Computed values

PBEsol run on Ce2Co2Si5Ge in No. 38 finished: average volume per atom = 16 Å³ per atom